## BeK4PAs in #160, [1-100], [0001] shear strain component = +3.38%
DFT (PBE) results
energy relative to the unstrained structure: 0.521 meV/atom
shear stress σ_s: 0.150 GPa

## Hg2SSe in #156, under biaxial strain of -2.4% in the (0001) plane
DFT (PBE) results
energy relative to the unstrained structure: 8.316 meV/atom
direction-averaged in-plane stress σ_ip (positive for tension): -1.940 GPa

## mercury zinc sulfide (HgZn3S4) in #156, under biaxial strain of +0.75% in the (0001) plane
DFT (PBE) results
lowest zone-centre optic mode frequency (negative when imaginary): 32.38 cm-1

## TaNbMo2 intermetallic in #10
PET-MAD-S 1.6 (machine-learned potential) results
remark: without LO-TO splitting
top zone-centre optical mode: 202 cm-1

## HFeO2 in #2, pressure: 2 GPa
revTPSS results
remark: doubtful: the cell isn't fully relaxed
magnetic moment per atom: 0.0 μB/atom

## YInSb2N4 in #25
SCAN results
electronic DOS in a window of about ±0.2 eV centered on the Fermi energy: 0.141 states/eV per atom

## CaHfFe4 intermetallic in #187, spin-unpolarized
DFT (PBEsol) results
electronic DOS in a window of about ±0.4 eV centered on the Fermi energy: 1.651 states/eV per atom
energy relative to the ferromagnetically initialized state: 127.7 meV per Fe atom

## strontium hafnium iron oxide (Sr2HfFeO6) in #225
SevenNet-0 (machine-learned potential) results
atomic volume: 13 Å³/atom

## Hg in #191, ε_[0001] = +0.8%, uniaxial
PBE+D3 results
remark: doubtful
electronic DOS in a window of about ±0.2 eV centered on the Fermi energy: 0.156 states/eV per atom

## In2PAs in #115, [110], [001] shear strain component = +4.5%
DFT (PBEsol) results
energy relative to the unstrained structure: 6.279 meV/atom
shear stress σ_s: 1.682 GPa

## Rh4PAs in #166
r2SCAN+rVV10 results
remark: doubtful: it includes the strain energy of another functional's geometry
heat of formation: -0.7 eV atom⁻¹

## AsTeCl, 2D sheet
DFT (PBE) results
calculated band gap: 1.6 eV

## rubidium manganese iron oxide (Rb6MnFeO5) in #8
DFT (r2SCAN) results
highest spin moment of any atom: 4.250 μB

## beta-AlCo
DFT (PBEsol) results
remark: doubtful
average Fermi velocity: 2.905 10⁵ m/s

## GeSc2Te4 in R-3m
rev-vdW-DF2 results
electron effective mass m*: 1.25 m_e

## CuAu-ordered GaInP2 in P-4m2, +2.4% biaxial strain in the (001) plane
DFT (PBEsol) results
energy relative to the unstrained structure: 8.213 meV/atom
direction-averaged in-plane stress σ_ip (positive for tension): 2.421 GPa

## Ga5InNAs5 in #156
PET-OMAD-S (machine-learned potential) results
heat of formation: -0.1 eV atom⁻¹

## Cu3SbS4 in #217, in the Na3SbS4 lattice
hybrid DFT (HSE06) results
calculated direct gap E_g,dir: 1.920 eV
experimental value: unstrained Cu3SbS4 (famatinite, I-42m): band gap = 0.74 eV (298 K)

## kalsilite AlKSiO4 in #159, under biaxial strain of -1% in the (0001) plane
DFT (PBEsol) results
calculated band gap: 4.6 eV

## niobium nitride (NbN) in #189
MACE-MPA-0 (machine-learned potential) results
heat of formation: -1.0 eV atom⁻¹
experimental value: NbN (hexagonal): formation enthalpy = -55.9 kcal/mol (298 K)

## InGaAsSb in #156
PBE0 results
remark: doubtful: the run may have ended in a false, metastable or unconverged electronic or spin state
calculated band gap: 0.6 eV

## HgCr2S4 in Fd-3m, +1.5% uniaxial strain along [001]
DFT (PBE) results
electronic DOS in a window of about ±0.4 eV centered on the Fermi energy: 0.049 states/eV per atom
spin polarization around the Fermi energy: 39.99 %
highest spin moment of any atom: 3.029 μB
experimental value: unstrained HgCr2S4 (Fd-3m): ordered moment = 2.71 μB (for Cr, 4.2 K)

## MgHfO3 in P4mm, on the lattice of MgTiO3
DFT (PBEsol) results
remark: doubtful
direction-averaged hole mass m_h (harmonic mean): 1.420 m_e

## AsSbSTe2, 2D sheet
DFT (LDA) results
remark: doubtful
electron affinity (EA): 5.1 eV

## hafnium zirconium titanium oxide (Hf2ZrTiO8) in #82, under biaxial strain of +2.4% in the (100) plane
r2SCAN+D3(BJ) results
remark: doubtful
electron effective mass m*: 2.51 m_e

## In3AlN4 in Pm, on the lattice of In3GaN4
hybrid DFT (HSE06) results
calculated direct gap E_g,dir: 1.228 eV

## Sr2TiMnO6 in P4/mmm, +1.6% biaxial strain in the (001) plane
SCAN results
remark: not the ground state; doubtful
electronic DOS in a window of about ±0.2 eV centered on the Fermi energy: 0.026 states/eV per atom
spin polarization around the Fermi energy: -30.65 %

## half-Heusler BiPtDy, under biaxial strain of +3.6% in the (001) plane
MACE-MPA-0 (machine-learned potential) results
atomic volume: 26 Å³/atom

## Al4As3Sb in R3m, at 8 GPa
DFT (PBE) results
atomic volume: 23 Å³/atom

## V4HfC2N3 in #160, pressure: 8 GPa
DFT (PBE) results
electronic DOS in a window of about ±0.2 eV centered on the Fermi energy: 0.638 states/eV per atom

## In4P3As in #38
DFT (r2SCAN) results
electron effective mass m*: 0.06 m_e

## Au3CuSn4 in C2/m
optB88-vdW results
calculated band gap: 0.0 eV